Simulation summary

Task: estimate the r2SCAN meta-GGA result for Sc6Os6InGa16 [Fm-3m].
Answer: total magnetic moment per atom 0.00 μB per atom

Q: What does r2SCAN meta-GGA give for NbSi2 (niobium disilicide) [Cmcm, No. 63]?
A: The total magnetic moment per atom is 0.00 μB per atom.

Q: What does r2SCAN+rVV10 give for Co1 Cs2 O2 [I4/mmm, No. 139] (remark: the magnetic order is undecided)?
A: The total magnetic moment per atom is 0.00 μB per atom.

Task: estimate the r2SCAN meta-GGA result for Al1 C3 Hf2 W2 [P6_3/mmc, No. 194].
Answer: total magnetic moment per atom 0.00 μB per atom

Q: What does r2SCAN meta-GGA give for Ga3 Ni3 Sn1 [P-3m1, No. 164]?
A: The total magnetic moment per atom is 0.00 μB per atom.

Task: estimate the HSE06 hybrid DFT result for As3 K1 O6 [I-4, No. 82].
Answer: total magnetic moment per atom 0.00 μB per atom

Task: estimate the r2SCAN meta-GGA result for C21 Sc17 Ta4 Ti4 [P-1, No. 2] (remark: the magnetic order is undecided).
Answer: total magnetic moment per atom 0.07 μB per atom

Q: What does r2SCAN+rVV10 give for Cd1 F6 Pd1 [R-3, No. 148]?
A: The total magnetic moment per atom is 0.00 μB per atom.

Task: estimate the r2SCAN meta-GGA result for As2 S7 Sr10 [P2_1/c, No. 14].
Answer: total magnetic moment per atom 0.00 μB per atom

Q: What does r2SCAN+rVV10 give for Ag2Cd3Al [P63/mmc]?
A: The total magnetic moment per atom is 0.00 μB per atom.

Task: estimate the r2SCAN meta-GGA result for ZrAu [P4mm] (remark: the magnetic order is undecided).
Answer: total magnetic moment per atom 0.00 μB per atom

Task: estimate the r2SCAN meta-GGA result for Cs4 Cu12 O32 Rb8 Sb1 V7 [R3m, No. 160].
Answer: total magnetic moment per atom 0.00 μB per atom

Q: What does r2SCAN meta-GGA give for C1 In1 V2 [P6_3/mmc, No. 194]?
A: The total magnetic moment per atom is 0.00 μB per atom.

Task: estimate the r2SCAN+D4 result for WTe2 (tungsten ditelluride) [Pnma, No. 62].
Answer: total magnetic moment per atom 0.00 μB per atom

Task: estimate the r2SCAN+U result for Al4 Ca4 Ce4 Ge3 O24 Si1 [R3, No. 146] (remark: the magnetic order is undecided).
Answer: total magnetic moment per atom 0.10 μB per atom

Task: estimate the r2SCAN+rVV10 result for Ag1 Ba4 Br2 O6 Pd2 [I4/mmm, No. 139].
Answer: total magnetic moment per atom 0.00 μB per atom

Task: estimate the r2SCAN meta-GGA result for FeGa [P4/mmm].
Answer: total magnetic moment per atom 0.00 μB per atom

Task: estimate the r2SCAN meta-GGA result for Ta3W [Immm].
Answer: total magnetic moment per atom 0.00 μB per atom

Task: estimate the r2SCAN meta-GGA result for Ag1 Hg3 Zr4 [I4/mmm, No. 139] (remark: the magnetic order is undecided).
Answer: total magnetic moment per atom 0.00 μB per atom

Q: What does r2SCAN+rVV10 give for Mg8MoSn7Sb16 [P-4] (remark: the magnetic order is undecided)?
A: The total magnetic moment per atom is 0.06 μB per atom.

Q: What does rev-vdW-DF2 give for Cd4 In4 Ir1 Li3 Pd4 [Fm-3m, No. 225]?
A: The total magnetic moment per atom is 0.00 μB per atom.

Q: What does r2SCAN meta-GGA give for Ir1 La2 [P4_2/mnm, No. 136]?
A: The total magnetic moment per atom is 0.00 μB per atom.

Task: estimate the r2SCAN meta-GGA result for CsNbO3 (cesium niobate) [Pbcm, No. 57].
Answer: total magnetic moment per atom 0.00 μB per atom

Task: estimate the r2SCAN+rVV10 result for RbCuO2 [Cmcm].
Answer: total magnetic moment per atom 0.00 μB per atom

Task: estimate the r2SCAN meta-GGA result for La1 Pt2 Sr1 [Amm2, No. 38].
Answer: total magnetic moment per atom 0.00 μB per atom

Task: estimate the r2SCAN meta-GGA result for TaO(PO4) (tantalum oxyphosphate) [P2_12_12_1, No. 19].
Answer: total magnetic moment per atom 0.00 μB per atom

Task: estimate the r2SCAN meta-GGA result for B1 Fe5 Sn2 [I4/mcm, No. 140].
Answer: total magnetic moment per atom 1.56 μB per atom

Q: What does r2SCAN meta-GGA give for Be4 Te5 Zn1 [R3m, No. 160]?
A: The total magnetic moment per atom is 0.00 μB per atom.

Q: What does r2SCAN meta-GGA give for Ti2OTe2 [I4/mmm]?
A: The total magnetic moment per atom is 0.00 μB per atom.

Q: What does HSEsol give for LaNb3O9 [Pna21]?
A: The total magnetic moment per atom is 0.00 μB per atom.

Q: What does r2SCAN meta-GGA give for Bi2 Hf3 Os1 Ti3 [P-62m, No. 189]?
A: The total magnetic moment per atom is 0.00 μB per atom.

Q: What does r2SCAN+rVV10 give for La1 N3 O1 Th2 [Pnma, No. 62]?
A: The total magnetic moment per atom is 0.00 μB per atom.